{"formula": "ytterbium phosphide (YbP5)", "sg": "P21, #4", "xc": "DFT-HSE06", "theoretical energy gap [eV]": 0.44}
{"formula": "Ni3 O24 P6 Sb2 V1", "sg": "R3, #146", "xc": "DFT-HSE06", "theoretical energy gap [eV]": 1.17}